Simulation summary

compound  system  method  remark  result
adsorbed CH3N(CH2)CH2CH2N(CH3)CH3 on Ni/Si-terminated NiSi(111)  -  r2SCAN+rVV10//rev-vdW-DF2  the same calculation in rev-vdW-DF2 missed its lab check  formation energy (against CH4(g), NH3(g) and H2(g)) 4.75 eV
Mo(CO)5 on the Si-terminated tetragonal MoSi2(112) surface at an initial Cl coverage of 2.4 atoms/nm²  1.65 nm² cell  rev-vdW-DF2  this method missed its lab check on clean surfaces  formation energy (against Mo(s), CH4(g), H2O(g) and H2(g)) 8.52 eV; change in adsorption energy from the clean surface (positive if weaker) 0.10 eV
CHOH on Mo(110) with 5.3 preadsorbed Br atoms per nm²  1.12 nm² cell  r2SCAN+rVV10//rev-vdW-DF2  the same calculation in rev-vdW-DF2 missed its lab check on clean surfaces; the layer rearranges into a higher form than its reference, and a lower one may exist; an adsorbed state may be short-lived  formation energy (against CH4(g), H2O(g) and H2(g)) 1.59 eV; change in adsorption energy from the clean surface (positive if weaker) 0.56 eV
Co(PF3)2 on Si-terminated CoSi2(111)  -  RPBE//rev-vdW-DF2  the same calculation in rev-vdW-DF2 missed its lab check  formation energy (against Co(s), HF(g), PH3(g) and H2(g)) -3.50 eV
N2 molecule at an interstitial site in amorphous InGaZnO with an In:Ga:Zn ratio of 4:2:3  at a site beside a void where it rests at charge 0 as an N2 molecule, with N bonded to Zn at 2.23 Å, and N bonded to Zn at 2.36 Å, Fermi level at the conduction band minimum, against N2 gas  r2SCAN  a learned potential made the glass; not checked against measurements; without dispersion; one site in one model  formation energy (charge 0) 1.36 eV
Hf(HI)(NH)I3 adsorbed on Hf/N-terminated HfN(100)  -  optB88-vdW//rev-vdW-DF2  the same calculation in rev-vdW-DF2 missed its lab check; the program warned about an electronic state; some starts fell apart, so it may be short-lived  formation energy (against Hf(s), HI(g), NH3(g) and H2(g)) -9.95 eV
Si(CH3)(N(C(CH3)(NCH3))(CH3))(ads) on ruthenium (0001)  -  RPBE//rev-vdW-DF2  the same calculation in rev-vdW-DF2 missed its lab check  formation energy (against CH4(g), NH3(g), SiH4(g) and H2(g)) 4.41 eV
one N atom replacing one O atom in amorphous In-Ga-Zn oxide (In:Ga:Zn atomic ratio 2:2:1)  at an O site originally bonded to Ga at 1.86 Å, Ga at 1.92 Å, In at 2.17 Å, Fermi level at the conduction band minimum, against ½N2 and ½O2  HISS  a learned potential made the glass; not checked against measurements, and a related check on crystals missed; one site in one model  formation energy (charge +1) 6.47 eV; formation energy (charge -1) 3.39 eV
Pt(CH2)(CH3)2Cp adsorbed on Si-terminated PtSi(011) (axes b < a < c)  -  rev-vdW-DF2  this method missed its lab check  formation energy (against Pt(s), CH4(g) and H2(g)) 6.96 eV
substitutional N at the O site in amorphous Ga2O3  at an O site originally bonded to Ga at 1.82 Å, Ga at 1.84 Å, Ga at 1.89 Å, Fermi level at the conduction band minimum, against ½N2 and ½O2  HSE06  a learned potential made the glass; not checked against measurements, and a related check on crystals missed; one site in one model  formation energy (charge +1) 5.68 eV; formation energy (charge -1) 3.26 eV
an interstitial O2 molecule in amorphous In-Ga oxide (In:Ga = 1:1)  at a site beside a void where it rests at charge 0 as a triplet O2 molecule, with O bonded to no metal, and O bonded to no metal, Fermi level at the conduction band minimum, against O2 gas  DD-PBE0  a learned potential made the glass; not checked against measurements, and a related check on crystals missed; without dispersion; one site in one model; includes a lasting rearrangement of the glass  formation energy (charge -2) -1.41 eV
CH3N(C)CH2CNC on the (0001) surface of cobalt  -  r2SCAN+rVV10//rev-vdW-DF2  the same calculation in rev-vdW-DF2 missed its lab check; its magnetic state may differ from rev-vdW-DF2's  formation energy (against CH4(g), NH3(g) and H2(g)) 8.19 eV
V_O in a-Ga-Zn-O (Ga:Zn = 5:1)  mean over 8 sites with 2 Ga + 1 Zn around the O site, Fermi level at the conduction band minimum, against ½O2  HSE06  a learned potential made the glass; not checked against measurements  formation energy (charge +2) 4.86 eV
one Cl atom replacing one O atom in amorphous In-Ga-Zn oxide (In:Ga:Zn atomic ratio 1:3:6)  at an O site originally bonded to Ga at 1.84 Å, Zn at 1.99 Å, Zn at 2.01 Å, Zn at 2.07 Å, Fermi level at the conduction band minimum, against ½Cl2 and ½O2  HISS  a learned potential made the glass; not checked against measurements; one site in one model  formation energy (charge +1) 2.33 eV; formation energy (charge -1) 3.06 eV
one added water molecule (whole or as two hydroxyls) in amorphous In-Ga-Zn oxide (In:Ga:Zn = 3:2:1)  at a site beside a void where it rests at charge 0 as two hydroxyls, with O bonded to Zn at 2.08 Å, In at 2.13 Å, In at 2.25 Å, and O bonded to In at 2.13 Å, In at 2.46 Å, Fermi level at the conduction band minimum, against water vapour  HSE06 (relaxed in HSE06)  a learned potential made the glass; not checked against measurements, and a related check on crystals missed; without dispersion; one site in one model  formation energy (charge 0) -0.27 eV
substitutional F on the O site in amorphous In-Zn-O (In:Zn = 1:3)  at an O site originally bonded to Zn at 1.97 Å, Zn at 1.99 Å, Zn at 2.06 Å, In at 2.22 Å, Fermi level at the conduction band minimum, against ½F2 and ½O2  r2SCAN  a learned potential made the glass; not checked against measurements; one site in one model  formation energy (charge +1) -1.20 eV
Ir(CO) on the (111) surface of iridium  -  optB88-vdW//rev-vdW-DF2  the same calculation in rev-vdW-DF2 missed its lab check  formation energy (against Ir(s), CH4(g), H2O(g) and H2(g)) 2.12 eV
TaN adsorbed on N-terminated ε-TaN(10-11)  -  RPBE//rev-vdW-DF2  the same calculation in rev-vdW-DF2 missed its lab check  formation energy (against Ta(s), NH3(g) and H2(g)) -0.02 eV
one N atom replacing one O atom in amorphous In-Ga-Zn oxide (In:Ga:Zn atomic ratio 4:1:1)  at an O site originally bonded to In at 2.11 Å, In at 2.11 Å, In at 2.11 Å, Fermi level at the conduction band minimum, against ½N2 and ½O2  DD-PBE0  a learned potential made the glass; not checked against measurements, and a related check on crystals missed; one site in one model; may include the glass's own relaxation  formation energy (charge +1) 6.22 eV; formation energy (charge -1) 3.78 eV
O2 molecule at an interstitial site in amorphous InGaZnO with an In:Ga:Zn ratio of 5:1:6  at a site beside a void where it rests at charge 0 as a triplet O2 molecule, with O bonded to no metal, and O bonded to no metal, Fermi level at the conduction band minimum, against O2 gas  HSE06  a learned potential made the glass; not checked against measurements, and a related check on crystals missed; without dispersion; one site in one model; includes a lasting rearrangement of the glass  formation energy (charge -2) 0.18 eV
cyclic adsorbate cyclo[CCCH2CHCHCCHCH] on a Rh(111) slab  -  r2SCAN+rVV10//rev-vdW-DF2  the same calculation in rev-vdW-DF2 missed its lab check; the slab's lower magnetic state isn't used  formation energy (against CH4(g) and H2(g)) 8.66 eV
oxygen interstitial (O_i) in low-density amorphous InGaZnO4, density 5.24 g/cc  at a site where it rests at charge 0 as a peroxide ion, with O bonded to In at 2.18 Å, In at 2.21 Å, and O bonded to Ga at 1.96 Å, In at 2.22 Å, Fermi level at the conduction band minimum, against ½O2  DD-PBE0  a learned potential made the glass; not checked against measurements, and a related check on crystals missed; a single hole may be bound too weakly; one site in one model; a lower form of another sort isn't counted  formation energy (charge -1) -0.62 eV
CH3CH(CH3)NC(CH3)N adsorbed on Al/Co-terminated CoAl(110)  -  r2SCAN+rVV10//rev-vdW-DF2  the same calculation in rev-vdW-DF2 missed its lab check; the slab's lower magnetic state isn't used  formation energy (against CH4(g), NH3(g) and H2(g)) 3.78 eV
CN* on ScSi(010) (Sc/Si termination, cell with c < a < b)  -  optB88-vdW//rev-vdW-DF2  the same calculation in rev-vdW-DF2 missed its lab check; the program warned about an electronic state  formation energy (against CH4(g), NH3(g) and H2(g)) 1.00 eV